At the the study of adsorption in HSE06+D4 (starting from r2SCAN's structures) level, the (001) surface of SrGe2 in Pnma shows a HSE06+D4 adsorption energy of sulfur of -0.85 eV and a HSE06+D4 adsorption energy difference (O minus S) of 0.773 eV.
At the the study of adsorption in HSE06+D4 (starting from r2SCAN's structures) level, the (001) facet of Cu21Ag19 in P1, triclinic (remark: on one of two sides that nearly tie) shows a HSE06+D4 adsorption energy of sulfur of -1.36 eV.
According to the study of adsorption in HSE06+D4 (starting from r2SCAN's structures), the (10-1) facet of Li6Ag5Cd in C2/m, monoclinic has a HSE06+D4 adsorption energy of sulfur of -1.71 eV.
According to the study of adsorption in HSE06+D4 (starting from r2SCAN's structures), the (310) surface of MgZr4N5 in I4/m has a HSE06+D4 adsorption energy of sulfur of -1.71 eV.
According to the study of adsorption in HSE06+D4 (starting from r2SCAN's structures), the (11-20) facet of ZnAlAsS in R3m, rhombohedral has a HSE06+D4 adsorption energy of sulfur of -0.20 eV.
At the the study of adsorption in HSE06+D4 (starting from r2SCAN's structures) level, the (001) facet of La2Pd2In in P4/mbm, tetragonal shows a HSE06+D4 adsorption energy of sulfur of -3.828 eV.
At the the study of adsorption in HSE06+D4 (starting from r2SCAN's structures) level, the (110) facet of chalcopyrite BeGeAs2 shows a HSE06+D4 adsorption energy of sulfur of -0.41 eV and a HSE06+D4 adsorption energy difference (O minus S) of 0.294 eV.
According to the study of adsorption in HSE06+D4 (starting from r2SCAN+rVV10's structures), the (001) surface of Ag3SiTe4 in I-42m has a HSE06+D4 adsorption energy of sulfur of 0.44 eV.
According to the study of adsorption in HSE06+D4 (starting from r2SCAN's structures), the (101) facet of IrPdB in Fdd2, orthorhombic (remark: on one of two sides that nearly tie) has a HSE06+D4 adsorption energy of sulfur of -2.15 eV.
At the the study of adsorption in HSE06+D4 (starting from r2SCAN's structures) level, the (100) facet of Li5GeAs3 in C2/c, monoclinic shows a HSE06+D4 adsorption energy of sulfur of -0.59 eV.
At the the study of adsorption in HSE06+D4 (starting from r2SCAN's structures) level, the (211) facet of Pd3Ge in I4/mcm, tetragonal shows a HSE06+D4 adsorption energy of sulfur of -1.656 eV.
According to the study of adsorption in HSE06+D4 (starting from r2SCAN's structures), the (103) facet of Cu2PS4 in I-4, tetragonal has a HSE06+D4 adsorption energy of sulfur of -0.46 eV.